DFT results

## cesium arsenate (Pnma)
r2SCAN+rVV10 results
remark: without LO-TO splitting
maximum zone-center phonon frequency (no LO-TO splitting): 805 cm^-1